- tetragonal (P42/nmc) HfO2 with Si on 6.25% of the cation sites, stress-free, one quasi-random Hf30Si2O64 cell: HSE06 (remark: not checked against measurements; the tetragonal cell is distorted, and is tetragonal only on average) shortest lattice parameter of the pseudocubic cell 5.038 Å, pseudocubic lattice parameter b_pc, with a_pc ≤ b_pc ≤ c_pc 5.056 Å, length of the longest pseudocubic cell edge 5.205 Å
- antipolar orthorhombic (Pbca) Hf₀.₅Zr₀.₅O₂ doped with 6.25 cat.% Al, charge-compensated by oxygen vacancies on 1.56% of the O sites, film constrained in plane to the (111) net of the polar phase, biaxially strained by +3%, own lowest-energy orientation, alloy modeled by one Hf₁₅Zr₁₅Al₂O₆₃ SQS: r2SCAN (remark: not checked against measurements) shortest lattice parameter of the pseudocubic cell 5.083 Å, pseudocubic lattice parameter b_pc, with a_pc ≤ b_pc ≤ c_pc 5.126 Å, length of the longest pseudocubic cell edge 5.284 Å
- tetragonal ZrO₂ (P42/nmc) with cation sites 12.5% occupied by Ta and 3.12% vacant as charge compensation, zero stress, one Zr₂₇Ta₄O₆₄ special quasirandom structure (SQS): HSE06 (remark: not checked against measurements; the tetragonal cell is distorted, and is tetragonal only on average) shortest lattice parameter of the pseudocubic cell 5.069 Å, pseudocubic lattice parameter b_pc, with a_pc ≤ b_pc ≤ c_pc 5.074 Å, length of the longest pseudocubic cell edge 5.212 Å
- antipolar orthorhombic (Pbca) ZrO2 with Ce on 6.25% of the cation sites, with the dopants filling adjacent cation planes in turn, normal to the polar phase's c axis, stress-free, Zr30Ce2O64 cell: r2SCAN shortest lattice parameter of the pseudocubic cell 5.076 Å, pseudocubic lattice parameter b_pc, with a_pc ≤ b_pc ≤ c_pc 5.122 Å, length of the longest pseudocubic cell edge 5.287 Å
- Ca-substituted polar orthorhombic ZrO₂ with Ca on 3.12% of cation sites and 1.56% of the O sites vacant to compensate it, film constrained in plane to the (111) net of the polar phase, biaxially strained by +3%, own lowest-energy orientation, alloy modeled by one Zr₃₁CaO₆₃ SQS: r2SCAN (remark: not checked against measurements) shortest lattice parameter of the pseudocubic cell 5.141 Å, pseudocubic lattice parameter b_pc, with a_pc ≤ b_pc ≤ c_pc 5.156 Å, length of the longest pseudocubic cell edge 5.352 Å
- polar orthorhombic (Pca21) Hf0.5Zr0.5O2 with Ti on 6.25% of the cation sites, clamped to the polar phase's (001) plane at -3% biaxial strain, in its own lowest orientation, one quasi-random Hf15Zr15Ti2O64 cell: r2SCAN+rVV10 (remark: not checked against measurements) shortest lattice parameter of the pseudocubic cell 4.868 Å, pseudocubic lattice parameter b_pc, with a_pc ≤ b_pc ≤ c_pc 5.086 Å, length of the longest pseudocubic cell edge 5.293 Å
- antipolar orthorhombic (Pbca) ZrO₂ doped with 3.12 cat.% Mg, charge-compensated by oxygen vacancies on 1.56% of the O sites, film constrained in plane to the (001) net of the polar phase, biaxially strained by +2%, own lowest-energy orientation, alloy modeled by one Zr₃₁MgO₆₃ SQS: r2SCAN+rVV10 (remark: not checked against measurements) shortest lattice parameter of the pseudocubic cell 4.955 Å, pseudocubic lattice parameter b_pc, with a_pc ≤ b_pc ≤ c_pc 5.160 Å, length of the longest pseudocubic cell edge 5.367 Å
- antipolar orthorhombic (Pbca) Hf0.5Zr0.5O2 with Sc on 6.25% of the cation sites and compensating vacancies on 1.56% of the O sites, clamped to the polar phase's (111) plane at +2% biaxial strain, in its own lowest orientation, one quasi-random Hf15Zr15Sc2O63 cell: PBEsol (remark: not checked against measurements) shortest lattice parameter of the pseudocubic cell 5.055 Å, pseudocubic lattice parameter b_pc, with a_pc ≤ b_pc ≤ c_pc 5.114 Å, length of the longest pseudocubic cell edge 5.262 Å
- tetragonal (P42/nmc) Hf0.5Zr0.5O2 with Gd on 6.25% of the cation sites and compensating vacancies on 1.56% of the O sites, clamped to the polar phase's (111) plane at -1% biaxial strain, in its own lowest orientation, one quasi-random Hf15Zr15Gd2O63 cell: LDA (remark: not checked against measurements) shortest lattice parameter of the pseudocubic cell 5.032 Å, pseudocubic lattice parameter b_pc, with a_pc ≤ b_pc ≤ c_pc 5.053 Å, length of the longest pseudocubic cell edge 5.091 Å
- monoclinic (P21/c) ZrO2 with Al on 6.25% of the cation sites and compensating vacancies on 1.56% of the O sites, clamped to the polar phase's (001) plane at +2% biaxial strain, in its own lowest orientation, one quasi-random Zr30Al2O63 cell: r2SCAN+rVV10 (remark: not checked against measurements) shortest lattice parameter of the pseudocubic cell 5.138 Å, pseudocubic lattice parameter b_pc, with a_pc ≤ b_pc ≤ c_pc 5.145 Å, length of the longest pseudocubic cell edge 5.362 Å
- monoclinic (P21/c) ZrO2 with Sr on 6.25% of the cation sites and compensating vacancies on 3.12% of the O sites, clamped to the polar phase's (001) plane at +2% biaxial strain, in its own lowest orientation, one quasi-random Zr30Sr2O62 cell: LDA (remark: not checked against measurements) shortest lattice parameter of the pseudocubic cell 5.122 Å, pseudocubic lattice parameter b_pc, with a_pc ≤ b_pc ≤ c_pc 5.131 Å, length of the longest pseudocubic cell edge 5.338 Å
- m-Hf₀.₅Zr₀.₅O₂ (space group P21/c) with substitutional Nb at 6.25% of cation sites and N at 3.12% of anion sites, zero stress, one Hf₁₅Zr₁₅Nb₂O₆₂N₂ special quasirandom structure (SQS): r2SCAN+rVV10 (remark: not checked against measurements) shortest lattice parameter of the pseudocubic cell 5.106 Å, pseudocubic lattice parameter b_pc, with a_pc ≤ b_pc ≤ c_pc 5.190 Å, length of the longest pseudocubic cell edge 5.289 Å